First-principles data

- tetragonal Ba<sub>2</sub>LaRh (P4/nmm): r2SCAN maximum ρλ over the transport axes 50.8 ×10⁻¹⁶ Ω m², transport spin polarization P<sub>t</sub> -30 %
- rhombohedral USb (R-3m): r2SCAN+rVV10 U 6d electron count per atom (filled states) 2.4, U 5f electron count per atom (filled states) 3.0, centre of gravity of the occupied U 5f states with respect to the Fermi energy -0.54 eV, Sb 5s electron count per atom (filled states) 1.4, centre of gravity of the occupied Sb 5s states with respect to the Fermi energy -9.15 eV, Sb 5p electron count per atom (filled states) 3.5
- bornhardtite (Co<sub>3</sub>Se<sub>4</sub>): r2SCAN net magnetization 0.0 μB/atom
- monoclinic CsCl<sub>5</sub> (C2/m): r2SCAN+SOC VB spin splitting 0.00 meV, k-linear spin-splitting coefficient of the valence band 0.00 eV Å, spin splitting of the conduction band 0.00 meV, k-linear conduction-band spin-splitting coefficient 0.00 eV Å
- monoclinic Ca<sub>2</sub>PtCu (P2<sub>1</sub>/m): r2SCAN Ca 3d projected DOS at the Fermi level (states/eV per Ca atom) 0.24, Pt 5d projected DOS at the Fermi level (states/eV per Pt atom) 0.11, Cu 3d projected DOS at the Fermi level (states/eV per Cu atom) 0.048
- orthorhombic Mg<sub>6</sub>Sn<sub>5</sub>Bi (Immm): r2SCAN average net Bader charge per Mg atom 1.46 e, average net Bader charge per Sn atom -1.45 e, average net Bader charge per Bi atom -1.50 e
- trigonal BiSiTe<sub>3</sub> (P-31m): r2SCAN+rVV10 ∂E<sub>g</sub>/∂p -227 meV/GPa, calculated band gap volume deformation potential 4.67 eV, calculated slope of the minimum direct gap vs. ln(V/V<sub>0</sub>) 2.98 eV, K 20.6 GPa
- tetragonal TaRh<sub>4</sub>Al<sub>5</sub> (P4/mmm): r2SCAN density of states at the Fermi level with spin-orbit coupling 0.27 per eV per atom, cohesive energy with SOC 5.63 eV per atom
- tetragonal Ti<sub>2</sub>V<sub>2</sub>Al (I4/mmm): r2SCAN Ti 3d projected DOS at the Fermi level (states/eV per Ti atom) 0.91, V 3d projected DOS at the Fermi level (states/eV per V atom) 0.89, Al 3p projected DOS at the Fermi level (states/eV per Al atom) 0.22
- rhombohedral V<sub>3</sub>Ru<sub>4</sub>Cu (R-3m): r2SCAN C<sub>abs</sub>/V of a small sphere in water (400–700 nm) 6.4 μm²/μm³, C<sub>abs</sub>/V of a small sphere in water (700–1350 nm) 2.0 μm²/μm³
- Tl2HoInI6 (R3): r2SCAN+rVV10 E(VB) − E(VB−1) 0.71 eV
- orthorhombic SBr<sub>4</sub> (Ama2): r2SCAN+rVV10 mean S Bader volume 20.6 Å^3, mean Br Bader volume 33.3 Å^3
- triclinic K<sub>4</sub>CrO<sub>4</sub> (P-1): r2SCAN+U shifted to the HSE06 gap RI at 589 nm (27° from the c axis) 1.71, index of refraction at 10° to the b-axis for a wavelength of 589 nm 1.73, n(589 nm) at 37° from the a axis 1.75
- Ba5Cr3O13 (P21): r2SCAN+U spontaneous magnetization 0.063 T
- hexagonal YZr<sub>2</sub>B<sub>6</sub> (P6/mmm): r2SCAN Y 4d electron count per atom (filled states) 2.2, centre of gravity of the occupied Y 4d states with respect to the Fermi energy -3.22 eV, Zr 4d electron count per atom (filled states) 2.9, centre of gravity of the occupied Zr 4d states with respect to the Fermi energy -2.76 eV, B 2p electron count per atom (filled states) 2.5, centre of gravity of the occupied B 2p states with respect to the Fermi energy -3.71 eV
- orthorhombic Pd<sub>5</sub>Si (Cmcm): r2SCAN unscreened plasma energy of the conduction electrons 4.39 eV, minimum unscreened plasma energy over polarizations 4.12 eV, −ε<sub>1</sub>/ε<sub>2</sub> at 633 nm 0.49, solar absorptance at zero transmittance 34 %, VLT (10 nm film) 26 %, bandwidth of hyperbolic dispersion 0.00 eV